Computed values

r2SCAN run on ordered Rb₀.₅Li₀.₅F (space group C2/c, no. 15), (001) surface plane, Rb termination above F finished: change in distance of the outermost Rb atoms from the slab midplane on relaxation = -0.11 angstrom
DD-RSH-CAM run on lanthanum lutetium oxide (space group Pnma, no. 62), vacancy on the oxygen sublattice, Wyckoff position 4c at (0.45, 0.25, 0.62) (remark: further charges may be stable) finished: (+2/+1) thermodynamic transition level above the valence band edge = 3.81 eV, (+2/+1) thermodynamic transition level below the conduction band edge = 3.78 eV, (+1/0) thermodynamic transition level above the valence band edge = 4.92 eV, (+1/0) thermodynamic transition level below the conduction band edge = 2.67 eV, (0/-2) thermodynamic transition level above the valence band edge = 6.48 eV, (0/-2) thermodynamic transition level below the conduction band edge = 1.11 eV
r²SCAN with HSE06 band edges run on CuY₃GeSe₇ (space group P6₃, no. 173), vacancy on the copper sublattice, at the chemical potential limit most favorable to the defect finished: defect formation energy at the valence band maximum (q = +1) = 1.11 eV, defect formation energy at the valence band maximum (q = 0) = 1.20 eV, defect formation energy at the valence band maximum (q = -1) = 1.44 eV
r²SCAN with HSE06 band edges run on ordered Ge₀.₇₅Si₀.₂₅O₂ (space group P3₂21, no. 154), aluminum incorporated on the silicon sublattice, at the chemical potential limit most favorable to the defect (remark: further charges may be stable) finished: defect formation enthalpy with the Fermi energy at midgap = 1.27 eV
HSE06 run on alpha-quartz SiO2 (space group P3221), Ga on Si's site next to interstitial H finished: metastable (0/-1) thermodynamic transition level above the valence band edge = 7.31 eV, metastable (0/-1) thermodynamic transition level below the conduction band edge = 0.48 eV, metastable (-1/-2) thermodynamic transition level above the valence band edge = 5.77 eV, metastable (-1/-2) thermodynamic transition level below the conduction band edge = 2.01 eV
r2SCAN run on MgAs₂ (space group I4₁22, no. 98), (211) surface plane, As termination above MgAs and, on the other side, Mg termination above As finished: mean E_surf = 0.67 J/m^2, mean tensile surface stress τ (in-plane average) = 0.2 N/m
r²SCAN with HSE06 band edges run on SrLi₄P₂ (space group R3̄m, no. 166), vanadium incorporated on the lithium sublattice, Wyckoff position 6c at (0, 0, 0.14) finished: (+2/+1) thermodynamic transition level above the valence band edge = 0.61 eV, (+2/+1) thermodynamic transition level below the conduction band edge = 1.04 eV, (+1/0) thermodynamic transition level above the valence band edge = 1.27 eV, (+1/0) thermodynamic transition level below the conduction band edge = 0.38 eV, (0/-1) thermodynamic transition level above the valence band edge = 1.54 eV, (0/-1) thermodynamic transition level below the conduction band edge = 0.11 eV
r²SCAN+rVV10 run on Sn₀.₇₅Rh₀.₂₅S (space group Pnma, no. 62), random alloy (remark: The cell didn't keep the structure that is given, since its atoms moved up to 2.5 Å from their sites, so its values are those of a distorted form) finished: formation energy per atom = -0.4 eV/atom
r²SCAN+rVV10 run on KAlH4P4O14 (space group P-1), (010) surface, ending in half a plane of KH2 over O, from the bulk band edges finished: ionization energy = 6.8 eV
HSE06 run on aluminum(III) oxide, interstitial magnesium (Mgᵢ) diffusion, corundum, q=+2 (remark: this method missed its lab check) finished: Em (3D) = 2.51 eV
r²SCAN+rVV10 run on Cs2Mn3Te4 (space group Ibam), (001) surface, ending in half a plane of Cs over 2 Te finished: mean tensile surface stress (τ11 + τ22)/2 = -0.2 N/m
HSE06 run on Ag₄K₂S₃ (space group C2/m, no. 12), silver self-interstitial finished: (+1/0) thermodynamic transition level above the valence band edge = 0.86 eV, (+1/0) thermodynamic transition level below the conduction band edge = 0.02 eV
HSE06 run on zinc-blende SiGe (space group F-43m), B on Ge's site next to Ga on Si's site, an ordered alloy finished: complex binding energy for B_Ge[-1] + Ga_Si[-1] → (B_Ge–Ga_Si)[-2] (positive = bound) = -0.36 eV
r2SCAN run on GeO2, Cu migration by the interstitial mechanism, rutile, charge +1 (remark: this method missed its lab check) finished: diffusion barrier along [0 0 1] = 0.10 eV
HSE06 run on BeCd₃Se₄ (space group P4̄3m, no. 215), nitrogen incorporated on the selenium sublattice (remark: further charges may be stable) finished: (+1/-1) thermodynamic transition level above the valence band edge = 0.33 eV, (+1/-1) thermodynamic transition level below the conduction band edge = 1.79 eV
r²SCAN with HSE06 band edges run on SnPtCa₂O₆ (space group P2₁/c, no. 14), platinum antisite on the tin site finished: unpaired electron count at charge +1 = 1, unpaired electron count at charge 0 = 0.00, unpaired electron count at charge -1 = 1, unpaired electron count at charge -2 = 2